First-principles data

binary-encounter-Bethe (BEB) theory on Hartree-Fock orbitals with an ωB97M-V threshold run on gaseous IrH2Cl2, name: dichlorodihydridoiridium (remark: not checked against measurements; Hartree-Fock's electronic state may differ from DFT's) finished: maximum total electron-impact ionization cross section = 11.9 Å², electron energy at the peak of the ionisation cross section = 74 eV
binary-encounter-Bethe (BEB) theory on Hartree-Fock orbitals with an ωB97M-V threshold run on gaseous AlH(CF3), name: hydrido(trifluoromethyl)aluminium (remark: not checked against measurements) finished: maximum total electron-impact ionization cross section = 7.42 Å², electron energy at the peak of the ionisation cross section = 92 eV
binary-encounter-Bethe (BEB) theory on Hartree-Fock orbitals with an ωB97M-V threshold run on gaseous Nb(NMe2)4, name: tetrakis(dimethylamido)niobium (remark: not checked against measurements; Hartree-Fock's electronic state may differ from DFT's) finished: maximum total electron-impact ionization cross section = 37.8 Å², electron energy at the peak of the ionisation cross section = 74 eV
binary-encounter-Bethe (BEB) theory on Hartree-Fock orbitals with an ωB97M-V threshold run on gaseous IrS2, name: iridium disulfide (remark: not checked against measurements; Hartree-Fock's electronic state may differ from DFT's; spin-contaminated) finished: maximum total electron-impact ionization cross section = 12.0 Å², electron energy at the peak of the ionisation cross section = 67 eV
binary-encounter-Bethe (BEB) theory on Hartree-Fock orbitals with an ωB97M-V threshold run on gaseous Htfac, name: trifluoroacetylacetone (enol) finished: maximum total electron-impact ionization cross section = 14.2 Å²
binary-encounter-Bethe (BEB) theory on Hartree-Fock orbitals with an ωB97M-V threshold run on gaseous SnCp(OH), name: (cyclopentadienyl)(hydroxo)tin (remark: not checked against measurements) finished: maximum total electron-impact ionization cross section = 16.8 Å², electron energy at the peak of the ionisation cross section = 70 eV
binary-encounter-Bethe (BEB) theory on Hartree-Fock orbitals with an ωB97M-V threshold run on gaseous SnF4(C2H4), name: (ethylene)tetrafluorotin (remark: not checked against measurements) finished: maximum total electron-impact ionization cross section = 10.7 Å², electron energy at the peak of the ionisation cross section = 102 eV
binary-encounter-Bethe (BEB) theory on Hartree-Fock orbitals with an ωB97M-V threshold run on gaseous SnMeI3, name: triiodo(methyl)tin (remark: not checked against measurements) finished: maximum total electron-impact ionization cross section = 21.7 Å², electron energy at the peak of the ionisation cross section = 56 eV